First-principles data

- one niobium atom on an unsupported 1T-HfSe2 monolayer with two selenium vacancies, one on each side, at the closest possible distance: rev-vdW-DF2 on r²SCAN+rVV10 geometries (remark: not checked against measurements; the empty opening is metastable) cross-layer diffusion barrier starting at the landing site 1.25 eV
- single cadmium adatom on suspended monolayer PtS2 (1T polytype) without defects: RPBE on r²SCAN+rVV10 geometries (remark: not checked against measurements; the highest hop lies on one face, not in the crossing) cross-layer diffusion barrier starting at the landing site 2.84 eV
- individual Re atom on a free-standing 1H-WSe2 membrane with a defect cut from its upper face by removing one W and three Se atoms bonded to it: r²SCAN+rVV10 (remark: not checked against measurements; the atom falls into the opening, which then holds it; a hop in from further out wasn't calculated; leaving the opening costs more) ΔE‡ for downward passage through the sheet, relative to the landing site on the upper face 0.00 eV, bottom-to-top penetration barrier (Eb) from the as-landed adsorbed state 0.00 eV
- one In atom on free-standing pristine monolayer h-BN, at 4% biaxial tension: r²SCAN+rVV10 (remark: not checked against measurements) cross-layer diffusion barrier starting at the landing site 7.78 eV
- single B atom on free-standing monolayer 1H-WS2 with two S vacancies, one per face, as close together as possible: r²SCAN+rVV10 (remark: r2SCAN+rVV10 missed the one such barrier measured; bonds of the sheet break open; only between two bound sites, not for getting free; leaving the opening costs more) barrier height for translocation through the sheet starting from where it lands 0.74 eV
- one Ti atom on free-standing pristine monolayer 1H-WSe2, at 4% biaxial tension: rev-vdW-DF2 on r²SCAN+rVV10 geometries (remark: not checked against measurements; may not be converged; a trap on the path costs more to leave; assumes that the spin changes freely; this method shows no barrier at that structure) cross-layer diffusion barrier starting at the landing site -0.16 eV
- Sr/1T-HfS2 monolayer with one upper-face S monovacancy (one Sr atom, no substrate): HSE06+rVV10 on r²SCAN+rVV10 geometries (remark: not checked against measurements; the path didn't fully converge; assumes that the spin changes freely) ΔE‡ for downward passage through the sheet, relative to the landing site on the upper face 3.63 eV, bottom-to-top penetration barrier (Eb) from the as-landed adsorbed state 2.98 eV
- lone Sc atom on a substrate-free pristine InSe single layer: rev-vdW-DF2 on r²SCAN+rVV10 geometries (remark: not checked against measurements) cross-layer diffusion barrier starting at the landing site 0.85 eV
- isolated Ta atom on suspended defect-free single-layer 2H-WSe2, strained 2% biaxially in tension: HSE06+rVV10 on r²SCAN+rVV10 geometries (remark: not checked against measurements; the top is a crossing of two electronic states; a trap on the path costs more to leave; assumes that the spin changes freely) cross-layer diffusion barrier starting at the landing site 0.25 eV
- one Cd atom on free-standing nanoporous graphene with a F-terminated one-ring pore (6 C atoms removed, 6 rim atoms each bonded to one F): rev-vdW-DF2 on r²SCAN+rVV10 geometries (remark: not checked against measurements) cross-layer diffusion barrier starting at the landing site 3.07 eV
- one Au adatom on free-standing monolayer 1H-MoS2 with two S vacancies, one per face at the closest possible separation, under 4% biaxial tensile strain: HSE06+rVV10 on r²SCAN+rVV10 geometries (remark: not checked against measurements; leaving the opening costs more) cross-layer diffusion barrier starting at the landing site 0.86 eV
- Pb/1T-TiS2 monolayer with one upper-face S monovacancy (one Pb atom, no substrate): HSE06+rVV10 on r²SCAN+rVV10 geometries (remark: not checked against measurements; assumes that the spin changes freely) ΔE‡ for downward passage through the sheet, relative to the landing site on the upper face 3.55 eV, bottom-to-top penetration barrier (Eb) from the as-landed adsorbed state 3.51 eV
- single cadmium adatom on suspended monolayer TiS2 (1T polytype) without defects: r²SCAN+rVV10 (remark: not checked against measurements) cross-layer diffusion barrier starting at the landing site 3.13 eV
- one Cd atom on free-standing monolayer 1T-HfSe2 with two Se vacancies, one in each face and as close as they can be: rev-vdW-DF2 on r²SCAN+rVV10 geometries (remark: not checked against measurements; the empty opening is metastable) cross-layer diffusion barrier starting at the landing site 1.19 eV, barrier to cross the sheet from its most stable binding site 1.19 eV
- one Cd atom on free-standing monolayer 1T-ZrS2 with two S vacancies, one in each face and as close as they can be: HSE06+rVV10 on r²SCAN+rVV10 geometries (remark: not checked against measurements; the empty opening is metastable) cross-layer diffusion barrier starting at the landing site 1.56 eV
- individual Ga atom on a free-standing 1H-WSe2 membrane with a defect cut from its upper face by removing one W and three Se atoms bonded to it: RPBE on r²SCAN+rVV10 geometries (remark: not checked against measurements; a trap on the path costs more to leave; from below, a trap on the path costs more to leave; leaving the opening costs more) ΔE‡ for downward passage through the sheet, relative to the landing site on the upper face 0.52 eV, bottom-to-top penetration barrier (Eb) from the as-landed adsorbed state 0.42 eV
- single Cl atom on free-standing monolayer 1H-WSe2 with two Se vacancies, one per face, as close together as possible: rev-vdW-DF2 on r²SCAN+rVV10 geometries (remark: r2SCAN+rVV10 missed the one such barrier measured; bonds of the sheet break open; partly strain, at r2SCAN+rVV10's lattice constant) barrier height for translocation through the sheet starting from where it lands 3.14 eV, energy at the permeation saddle point (free-atom limit taken as zero) -0.08 eV, energy at the penetration saddle point, ½ Cl2 reference 1.34 eV, energy at the transition state for passing through, with respect to adsorption on the pristine sheet 1.08 eV
- one Si atom on a free-standing h-BN sheet, one layer thick, with a 21.8° tilt boundary of pentagonal and heptagonal rings containing B–B bonds, relaxed defect not equivalent on both faces, the upper face chosen by convention: rev-vdW-DF2 on r²SCAN+rVV10 geometries (remark: r2SCAN+rVV10 missed the one such barrier measured; bonds of the sheet break open; the atom probably desorbs more easily than it passes; partly strain, at r2SCAN+rVV10's lattice constant) ΔE‡ for passage from above, landing-site reference 2.11 eV, barrier for passage through the layer for an atom arriving from below, measured from where it lands 2.01 eV
- one O atom on free-standing graphene with a four-atom hole (one C and its three neighbours) whose 6 rim atoms each carry one H: r²SCAN+rVV10 (remark: r2SCAN+rVV10 missed the one such barrier measured; only between two bound sites, not for getting free) barrier height for translocation through the sheet starting from where it lands 2.83 eV
- lone Re adatom on a suspended 1H-MoS2 sheet, one layer thick, where the three S columns around one ring are vacant: HSE06+rVV10 on r²SCAN+rVV10 geometries (remark: not checked against measurements; a trap on the path costs more to leave; leaving the opening costs more) cross-layer diffusion barrier starting at the landing site 0.89 eV
- one Zr atom on a substrate-free InSe single layer with an isolated Se vacancy in the uppermost Se plane: r²SCAN+rVV10 (remark: not checked against measurements; from below, a trap on the path costs more to leave; leaving the opening costs more) ΔE‡ for downward passage through the sheet, relative to the landing site on the upper face 0.81 eV, bottom-to-top penetration barrier (Eb) from the as-landed adsorbed state 0.67 eV
- one Sc atom on a substrate-free GaSe single layer with an isolated Se vacancy in the uppermost Se plane: RPBE on r²SCAN+rVV10 geometries (remark: not checked against measurements; may not be converged; a trap on the path costs more to leave; from below, a trap on the path costs more to leave; leaving the opening costs more) ΔE‡ for downward passage through the sheet, relative to the landing site on the upper face 1.16 eV, bottom-to-top penetration barrier (Eb) from the as-landed adsorbed state 0.69 eV
- one Ca atom on free-standing monolayer 1T-HfSe2 with one Se vacancy in the upper face: r²SCAN+rVV10 (remark: not checked against measurements; may not be converged) ΔE‡ for downward passage through the sheet, relative to the landing site on the upper face 3.30 eV, bottom-to-top penetration barrier (Eb) from the as-landed adsorbed state 2.99 eV
- one In atom on free-standing monolayer 1H-MoS2 with one S vacancy in the upper face, at 6% biaxial tension: rev-vdW-DF2 on r²SCAN+rVV10 geometries (remark: not checked against measurements; assumes that the spin changes freely) ΔE‡ for downward passage through the sheet, relative to the landing site on the upper face 3.37 eV, bottom-to-top penetration barrier (Eb) from the as-landed adsorbed state 3.10 eV